Computed values

We ran PET-MAD-S 1.6 (machine-learned potential) on Al₃Pd₄Si in No. 146 and found that its volume is 14.2 Å³ per atom.
When BKLi₂N₂ in No. 139 (+0.5% (110) biaxial strain) is calculated with PET-MAD-S 1.6 (machine-learned potential), the volume is 11.7 Å³ per atom.